formula & theory & remark & result \\
\hline
60.1SiO2–19Na2O–17.2GeO2–3.7Al2O3 glass (mol%) & r2SCAN with HSE06's shift & a learned potential made the glass & computed band gap energy by the Tauc method 5.366 eV; refractive index at 633 nm 1.530 \\
a-Sb$_3$Te$_7$ & r2SCAN with HSE06's shift & a learned potential made the glass; this method failed a lab check: Tauc gap, between like materials & computed band gap energy by the Tauc method 0.609 eV \\
a-HfAlSiON (13.9 at.% Hf, 12.5 at.% Al, 10.3 at.% Si, 55.7 at.% O and 7.6 at.% N) & r2SCAN with HSE06's shift & a learned potential made the glass & computed band gap energy by the Tauc method 4.907 eV; refractive index at 633 nm 1.883 \\
a-Ti-Zr-O (cation ratio Ti:Zr = 64:36) & r2SCAN with HSE06's shift & a learned potential made the glass & computed band gap energy by the Tauc method 4.119 eV; refractive index at 633 nm 2.349 \\